Calculated properties

Crystal	Space group	Functional	Result	measured
Rb₂NaTlF₆ (rubidium sodium thallium fluoride)	Fm3̄m, #225	r²SCAN	density 5.01 g/cm³; energy above competing phases -41 meV/atom; cohesive energy 3.67 eV/atom	-
tetragonal titanium beryllide	-	r²SCAN	density 2.33 g/cm³; energy above competing phases -2 meV/atom; cohesive energy 4.02 eV/atom; states at Fermi level 0.22 per eV per atom	density = 2.288 g/cm³ (X-ray density)
SrAu4Zn	Cmmm	r2SCAN+rVV10	density 12.86 g/cm³; energy above competing phases 0 meV/atom; cohesive energy 3.65 eV/atom; states at Fermi level 0.36 per eV per atom	-
B1 C5 La4	P4/mmm, #123	r²SCAN	density 6.06 g/cm³; cohesive energy 6.34 eV/atom; states at Fermi level 0.28 per eV per atom	-
Cs3 F12 I1 P2	R3̄c, #167	r²SCAN	density 3.45 g/cm³; energy above competing phases 4 meV/atom; cohesive energy 4.04 eV/atom	-
orthorhombic calcium zirconium oxide	Pnma, #62	r²SCAN	density 4.62 g/cm³; energy above competing phases -20 meV/atom; cohesive energy 6.85 eV/atom	density = 4.621 g/cm³ (perovskite type, X-ray cell volume)
LaOsIrSi2	I-4m2	r2SCAN+rVV10	density 10.89 g/cm³; cohesive energy 6.97 eV/atom; states at Fermi level 0.432 per eV per atom	-
SrNi₂Ge (strontium nickel germanide)	Cmcm, #63	r²SCAN	density 5.97 g/cm³; energy above competing phases 60 meV/atom; cohesive energy 4.10 eV/atom; states at Fermi level 0.39 per eV per atom	-